First-principles data

strontium cadmium hydride Sr2CdH6 in P-3m1 / LDA / bulk modulus B0: 56 GPa
CaIn2CdCl6 in R3 / PBEsol / bulk modulus B0: 27 GPa